First-principles data

With GFN1-xTB (tight binding), we obtain for TiO2 (P3221) (+1.5% biaxial strain in the (0001) plane) an E_strained − E_unstrained of 1.409 meV per atom and a direction-averaged in-plane stress σip (positive for tension) of 0.888 GPa. With PBE+D3(BJ), we obtain for InGa₃TeSe₃ (P3m1) (+3% strain applied along the [112̄0] axis) an E_strained − E_unstrained of 4.559 meV per atom and a uniaxial stress σ (positive in tension) of 1.835 GPa.